Simulation summary

formula	case	method	remark	result
cyclo[C(CH2)CHCHCHCH] ring on Al-terminated D0₂₃-structured ZrAl3(110)	-	RPBE//rev-vdW-DF2	the same calculation in rev-vdW-DF2 missed its lab check	E_ads (negative if bound) -0.99 eV; formation energy (reference species: CH4(g), H2(g)) 7.44 eV
N2(ads) on Ru(0001) with an initial acetylacetonate coverage of 2.5 per nm²	1.59 nm² cell, acac: acetylacetonate	rev-vdW-DF2	this method missed its lab check on clean surfaces	E_ads (negative if bound) -0.73 eV
RhCl(CO)2 adsorbed on Si-terminated MnP-type RhSi(011) (axes b < a < c) precovered with 3.8 N(CH3)2 per nm²	1.58 nm² of surface per periodic cell	RPBE//rev-vdW-DF2	the same calculation in rev-vdW-DF2 missed its lab check on clean surfaces	E_ads (negative if bound) -0.86 eV
SiH2(NEt2)2 adsorbed on bare GaN(10-10)	intact molecule, surface coverage 0.55 nm^-2	HSE06-D3//r2SCAN+rVV10	not checked against measurements; partly dissociated, with a bond stretched by over 18%	adsorption energy E_ads (negative = exothermic) -4.07 eV